Calculated properties

amorphous Si3N4 surface with 4.3 NH2 nm⁻² and 4.3 NH nm⁻², dimethylbis(methylcyclopentadienyl)hafnium adsorbed on a full inhibitor layer of acetic acid (bound by AcOH + NH2* → C2H3O2* + NH3; 4.3 per nm²), 1.16 nm² cell, gas at 10 Pa by transition-state theory on rev-vdW-DF2//r2SCAN+rVV10 (remark: not checked against measurements; one patch of a glass that a learned potential made; the slab has a lower form; with estimated vibrations) → log10 of the equilibrium site occupancy (fraction of sites) by the intact molecule at 250 °C, neglecting reactions -7.3
amorphous SiO2 with 4.1 OH per nm², bis(2,4-dimethylpentadienyl)ruthenium adsorbed on a full inhibitor layer of acetic acid (bound by AcOH + OH* → C2H3O2* + H2O; 3.4 per nm²), less one molecule per cell,, 1.45 nm² cell, gas at 10 Pa by transition-state theory on optB88-vdW//r2SCAN+rVV10 (remark: not checked against measurements; one patch of a glass that a learned potential made; the slab has a lower form; with estimated vibrations) → log10 of the equilibrium site occupancy (fraction of sites) by the intact molecule at 250 °C, neglecting reactions -5.7
a-Al2O3 slab with 7.2 surface OH per nm², tricarbonyl(cycloheptatriene)molybdenum adsorbed on a full inhibitor layer of butylphosphonic acid (bound by BuPO3H2 + OH* → PC4H10O3* + H2O; 5.4 per nm²), 1.11 nm² cell, gas at 10 Pa by transition-state theory on r2SCAN+rVV10 (remark: not checked against measurements; one patch of a glass that a learned potential made; the reference layer relaxed to a lower form; the slab has a lower form; with estimated vibrations) → log10 of the equilibrium site occupancy (fraction of sites) by the intact molecule at 250 °C, neglecting reactions -7.5
clean (110) facet of W, bis(cyclopentadienyl)dimethylhafnium adsorbed on a full inhibitor layer of butanethiol (bound by BuSH → C4H9* + S* + ½ H2; 2.7 per nm²), 1.48 nm² cell, gas at 10 Pa by transition-state theory on rev-vdW-DF2//r2SCAN+rVV10 (remark: not checked against measurements; with estimated vibrations) → log10 of the equilibrium site occupancy (fraction of sites) by the intact molecule at 250 °C, neglecting reactions -8.2
a-HfO2 slab with 6.7 surface OH per nm², trimethylaluminium adsorbed, 1.19 nm² cell, gas at 10 Pa by transition-state theory on optB88-vdW//r2SCAN+rVV10 (remark: not checked against measurements; one patch of a glass that a learned potential made) → log10 of the equilibrium site occupancy (fraction of sites) by the intact molecule at 250 °C, neglecting reactions -0.7
Ru(0001) surface with a full monolayer of hydrogen adsorbed at fcc sites, (dimethylamino)trimethylsilane adsorbed, 1.01 nm² cell, gas at 10 Pa by transition-state theory on optB88-vdW//r2SCAN+rVV10 (remark: not checked against measurements; another reaction may be faster) → log10 of the equilibrium site occupancy (fraction of sites) by the intact molecule at 250 °C, neglecting reactions -6.0
clean (110) facet of Mo, tricarbonyl(trimethylenemethane)ruthenium adsorbed on a full inhibitor layer of butanal (bound by butanal → C4H7O* + ½ H2; 5.9 per nm²), less one molecule per cell,, 1.54 nm² cell, gas at 10 Pa by transition-state theory on optB88-vdW//r2SCAN+rVV10 (remark: not checked against measurements; with estimated vibrations) → log10 of the equilibrium site occupancy (fraction of sites) by the intact molecule at 250 °C, neglecting reactions -9.8
bare Cu(111), bis(cyclopentadienyl)cobalt adsorbed on a full inhibitor layer of acetylacetone (enol) (bound by Hacac → C5H7O2* + ½ H2; 2.7 per nm²), less one molecule per cell,, 1.48 nm² cell, gas at 10 Pa by transition-state theory on rev-vdW-DF2//r2SCAN+rVV10 (remark: not checked against measurements; with estimated vibrations) → log10 of the equilibrium site occupancy (fraction of sites) by the intact molecule at 250 °C, neglecting reactions -3.3
clean TiN(100) surface, tetrakis(dimethylamido)zirconium adsorbed on a full inhibitor layer of acetic acid (bound by AcOH → C2H3O2* + ½ H2; 5.6 per nm²), less one molecule per cell,, 1.78 nm² cell, gas at 10 Pa by transition-state theory on r2SCAN+rVV10 (remark: not checked against measurements; its electronic state is in doubt; with estimated vibrations) → log10 of the equilibrium site occupancy (fraction of sites) by the intact molecule at 250 °C, neglecting reactions -4.1